compound, symmetry, system, functional, remark, result
a-In–Ga–Zn–O with cation ratio In:Ga:Zn = 4:2:3, -, "In atom (bonded to 4 O; to 5 O without the defect; 2.32 Å from the defect) at an O vacancy (charge 0; the missing O was bonded to 1 In, 1 Ga and 1 Zn; nearest metals Ga at 1.6 Å, Zn at 1.7 Å, In at 2.3 Å, In at 3.0 Å and Zn at 3.1 Å)", LAK on r²SCAN geometries, "such values missed their lab check, which had only other elements; a learned potential made the glass", ¹¹⁵In quadrupole coupling C_Q (eQV_zz/h) 210 MHz
gas-phase dissociative ionization e⁻ + PdCp(OH) → PdCp + OH⁺ + 2 e⁻, -, -, B2GP-PLYP-D3(BJ)//ωB97X-D3(BJ), not checked against measurements; a ground state's spin is unsure; a structure keeps a stray imaginary mode, thermodynamic energy threshold E_thr at 0 K 15.63 eV
clean Ru(0001), -, "reaction Ru(C6H6)(chd) → C12H13Ru* + H* (by C-H scission; Ru(C6H6)(chd) = (benzene)(1,3-cyclohexadiene)ruthenium) at a full inhibitor layer of bis(dimethylamino)dimethylsilane (bound by SiMe2(NMe2)2 → SiC6H17N2* + ½ H2; 1.9 per nm²), 1.57 nm² cell, gas at 10 Pa", transition-state theory on r²SCAN+rVV10, "not checked against measurements; an unconfirmed saddle; the inhibitors move aside, over an unknown barrier; with estimated vibrations", "Arrhenius parameter E_a for the rate constant from the adsorbed state at 250 °C 0.68 eV; log10 A (s⁻¹), reaction from the adsorbed state, 250 °C 12.9; lg(k/s⁻¹) for the reaction starting from the adsorbed state, 250 °C 6.3; log10 of the back-reaction rate constant in s⁻¹ at 250 °C 5.2; log10 of the reaction probability per impingement at T = 250 °C -5.1"
neutral S atom interacting with a neutral Ta atom in vacuum, -, "lowest electronic state found, spin-unrestricted", scalar-relativistic r²SCAN, -, net unpaired electron count at an internuclear distance of 1.2 Å 3
clean Rh(111), -, "O atom (in CO; bonded to C) of reacted Co(CO)3(NO) (split into C2CoNO3 (on Rh) and CO (on Rh)), coverage 1.01 per nm²", PBEsol ΔSCF on r²SCAN+rVV10 geometries, not checked against measurements; other products may be lower, ΔE_B(O 1s) relative to C-bonded O in Co(CO)3(NO) gas with the surface's pre-adsorption work function added -4.37 eV
"BuNH2 adsorbed on Si(100)-(2×1), with one H on each dimer atom", -, "coverage 0.85 per nm², intact", r²SCAN+rVV10, -, "energy cost of deforming the surface to its adsorbed geometry 0.02 eV; adsorbate preparation energy 0.01 eV; interaction energy of adsorbate and substrate frozen in their adsorbed geometries -0.41 eV; E_ads,nl (nonlocal dispersion part of the adsorption energy) -0.24 eV"
gaseous GeF(OH)3, -, name: fluorotrihydroxygermane, ωB97M-V without VV10//ωB97X-D3(BJ), not checked against measurements, average static electronic dipole polarizability 6.02 Å³
gaseous RuHF2, -, name: difluorohydridoruthenium, ωB97X-D3(BJ), -, Ru-H internuclear distance 1.554 Å; center–ligand internuclear distance R(Ru–F) 1.854 Å; θ_F-Ru-F 169 deg; F-Ru-H bond angle 96 deg
YNiSi3, Cmmm, "r2SCAN structure, axes a < c < b", r²SCAN with spin–orbit coupling, -, average Fermi velocity 7.21 ×10⁵ m/s
atomic Ti adsorbed on Si-terminated C54-TiSi2(111) precovered with 2.2 Ti(Cp) per nm², -, 1.82 nm² cell, rev-vdW-DF2, the program warned about an electronic state, "adsorbate net charge from Bader charge analysis 0.92 e; work function change upon adsorption, ΔΦ -0.05 eV; highest harmonic wavenumber of the adsorbate 218 cm-1"
neutral complex [AsCl(OH)2] in water, -, "trigonal pyramidal, singlet", ωB97M-V/SMD//B3LYP-D4 with no outer waters, -, WBI(As–Cl) 0.76; Wiberg bond order of the As–hydroxide bond 0.85
"F/Ge(100), coverage 4.7 F nm⁻², adsorbed on the clean p(2×2) buckled-dimer reconstruction", -, 1.28 nm² cell, r²SCAN+rVV10, -, average Bader charge on added F atoms coordinated to 1 Ge -0.70 e; mean F-Ge bond length for added F bonded to 1 Ge 1.740 Å
gaseous InHBr2, -, name: dibromohydridoindium, ωB97M-V without VV10//ωB97X-D3(BJ), -, permanent dipole moment 2.13 D
amorphous HfO2 with 6.7 OH groups/nm², -, "surface Hf atom (bonded to 6 O, and to N of the adsorbate; 1.4 Å below the adsorbate-free surface's top heavy atom) beside intact adsorbed HfCp(NMe2)3, coverage 0.84 per nm²", PBEsol ΔSCF on r²SCAN+rVV10 geometries, "its lab check passed, but had no case like this; one small patch, and a learned potential made the glass; at best metastable, as a reacted form is lower; a bond of the surface opens; less sure for a transition metal in a compound", E_B(Hf 4f7/2) − E_B(substrate Hf 4f7/2) 0.43 eV
gaseous WF2Cl3⁻, -, "triplet, anion of: trichlorodifluorotungsten", B2GP-PLYP-D3(BJ)//ωB97X-D3(BJ), "the singlet is spin-contaminated, so the true gap is probably about twice this", relative electronic energy of the singlet (triplet = 0) 0.30 eV
proton-assisted ligand exchange of aqueous [MoO2Cl(OH)(H2O)2] with Cl⁻ ([MoO2Cl(OH)(H2O)2] + Cl⁻ + H⁺ ⇌ [MoO2Cl2(H2O)2] + H2O), -, -, ωB97M-V/C-PCM//B3LYP-D4 with no outer waters and a literature proton hydration energy, "not checked against measurements, and ωB97M-V/SMD's mean absolute error on binding constants is 8.1 log units", logarithmic equilibrium constant log K at 25 °C -0.1
GaN, P63mc, "wurtzite structure, in tension along [0001], other stresses relaxed", RPBE, -, true axial stress σ_t under 1% tensile strain 3.09 GPa; true axial stress σ_t under 2.5% tensile strain 7.65 GPa; true axial stress σ_t under 5% tensile strain 14.6 GPa; true axial stress σ_t under 7.5% tensile strain 20.5 GPa; true axial stress σ_t under 10% tensile strain 24.7 GPa; true axial stress σ_t under 12.5% tensile strain 26.1 GPa
rock-salt YS, -, -, PBEsol + Boltzmann transport with electron-phonon scattering, the same calculation in r2SCAN missed its lab check on Hall coefficients for a constant mean free path, ordinary low-field Hall coefficient R_H at 295 K (negative for electrons) -2.29 ×10⁻¹⁰ m³/C; lattice-scattering-limited Hall mobility at 295 K 12 cm²/(V s)
neutral Li atom interacting with a neutral Ni atom in vacuum, -, "lowest electronic state found, classical scattering by the repulsive part of the potential, by centre-of-mass energy", scalar-relativistic MP2, "not checked against measurements; less sure, as one determinant describes the pair poorly; far from CCSD(T), as second order isn't enough", MTCS at 100 eV 1.41 Å²; MTCS at 300 eV 0.730 Å²; MTCS at 1000 eV 0.301 Å²; MTCS at 3000 eV 0.117 Å²
δ-ZnCl2(100), -, "top Zn atom (originally bonded to 4 Cl) carrying 2 CH3 (the surface has 2 Cl fewer), 1.82 nm² cell", r²SCAN+rVV10, a state may be metastable, net Bader charge on the Zn atom 1.04 e; total ligand charge from Bader analysis -0.75 e; outward relaxation of the Zn atom 0.26 Å; d_min(Zn–surface) 2.33 Å; number of unbroken bonds between the Zn atom and the surface 2
low quartz (SiO2), -, "Ge atom occupying a Si lattice site neighboring a native O interstitial, charge +2, spin 1, about C1 symmetry, nucleus: Si with 4 O at 1.55 to 1.93 Å, 2.77 Å from the atom with the most spin", r²SCAN on HSE06 geometries, -, local spin population from Voronoi analysis 0.019 electrons
amorphous organosilicate dielectric (SiCOH) averaging 0.67 methyl groups per silicon atom (simulated as Si27C18O45H54), -, "reaction Si-O + HBr → Si-Br + H-O of one molecule with one Si-O bond, at one 1.62 Å bond picked as typical, with the attacked Si bonded to 4 O, and the leaving O to 2 Si at an angle of 139° to the bond, at the transition state", r²SCAN+rVV10, the glass is a bond-switching model, partial charge of the attacked silicon from Bader analysis 3.18 e; q_Bader(leaving O) -1.54 e; Bader charge of the bromine from the molecule -0.66 e; Bader charge on the transferred H atom 0.63 e
antipolar orthorhombic (Pbca) ZrO2 with Sb on 12.5% of the cation sites and compensating vacancies on 3.12% of the O sites, -, "stress-free, one quasi-random Zr28Sb4O62 cell", r²SCAN+rVV10, not checked against measurements, energy relative to the polar o-phase (Pca2_1) 17.7 meV per formula unit
epsilon-TaN, P-62m, r2SCAN structure, HSE06, -, "ρλ along the a axis at constant λ 36.5 ×10⁻¹⁶ Ω m²; ρλ along the c axis at constant λ 43.2 ×10⁻¹⁶ Ω m²; ρ×λ figure of merit (constant mean free path, from the isotropic average of the conductivity tensor) 38.5 ×10⁻¹⁶ Ω m²"
wurtzite AlN with Ca on 8.33% of the cation sites and Zr on 8.33% of the cation sites, -, "(0001) film at +3% biaxial strain, one quasi-random Al40Ca4Zr4N48 cell, single domain", r²SCAN+rVV10, not checked against measurements, "piezoelectric coefficient e33 2.50 C m⁻²; piezoelectric coefficient e31 -0.48 C m⁻²; piezoelectric coefficient e15 -0.15 C m⁻²; e31,f piezoelectric coefficient of a substrate-clamped film -1.74 C m⁻²"
the gas-phase reaction Ru(hfac)2(CO)2 + H2 → RuH(hfac)(CO)2 + Hhfac, -, hfac: hexafluoroacetylacetonato, ωB97M-V, -, "transition-state imaginary wavenumber (magnitude) 577 cm-1; TS H-H distance (bond cleaved) 0.926 Å; internuclear distance of the partially broken Ru-O bond in the activated complex 3.142 Å; r‡(O···H), forming 1.424 Å; r‡(Ru···H), forming 1.678 Å"
gaseous SiMe3(NMe2), -, name: (dimethylamino)trimethylsilane (DMATMS), ωB97X-D3(BJ), -, zero-point vibrational energy 5.290 eV
pristine RuAl(110), -, "O atom (in C6H15O3Si; bonded to C and Si, and to Al of the surface) of reacted Si(OEt)4 (split into C6H15O3Si (on Al and Ru) and C2H5O (on Al and Ru)), coverage 1.00 per nm²", r²SCAN on r²SCAN+rVV10 geometries, other products may be lower, "Bader charge on O in the ground state -1.47 e; final-state Bader charge of O, including the core-hole charge -0.88 e; Bader electrons gained by the adsorbate upon core-hole creation (overestimates the charge transfer) 0.57"
SrAg2Ge2, I4/mmm, -, PBEsol + Boltzmann transport, the same calculation in r2SCAN missed its lab check, ρ_ph along the a axis at 373 K 19.4 μΩ·cm; ρ_ph along the c axis at 373 K 10.3 μΩ·cm; direction-averaged phonon-limited resistivity at 373 K 15.0 μΩ·cm
amorphous indium-gallium oxide (1:5 In:Ga), -, "Ga atom (neighbours O at 1.83, 1.84, 1.85 and 1.85 Å; nearest metal Ga at 2.85 Å; 4.64 Å from the defect) at an O vacancy (charge +1; the missing O was bonded to 3 Ga; nearest metals Ga at 1.7 Å, Ga at 1.8 Å, Ga at 2.3 Å, Ga at 2.7 Å and Ga at 3.4 Å)", r2SCAN, not checked against measurements; a learned potential made the glass; the structure isn't a minimum in HSE06; this method's Ga and In couplings were 30 to 70% too small in two measured radicals; the isotropic part lacks core polarization; this form is never the stable one in HSE06, Ga-69 isotropic HFCC 50.9 MHz; ⁶⁹Ga principal hyperfine coupling (smallest in magnitude) 48.7 MHz; intermediate-magnitude ⁶⁹Ga A-tensor principal component 48.9 MHz; principal value of A(⁶⁹Ga) with the largest magnitude 55.3 MHz
wurtzite AlN with Zn on 4.17% of the cation sites and Zr on 4.17% of the cation sites, -, "stress-free, one quasi-random Al44Zn2Zr2N48 cell, lowest unconstrained path found for polarization reversal in 48 formula units", r²SCAN+rVV10, not checked against measurements, activation barrier for ferroelectric switching 84.2 meV per formula unit
a-C:H with 36 at.% H (modeled as C96H54), -, "one HCl molecule, at one cell's bottleneck, in a ring of 24 C atoms, centred 1.65 Å from the nearest atom of the undisturbed glass, closest contact H to C 1.62 Å", r²SCAN+rVV10, "the glass is a bond-switching model; for the intact gas, which may also react with the glass; a lower path may be missing", jump distance 4.6 Å; maximum net displacement of a glass atom in the jump over the barrier 0.5 Å; E_m of that single hop from its higher-energy site (coarser settings) 1.50 eV; energy barrier for that single jump from its lower-energy side at coarser settings 2.10 eV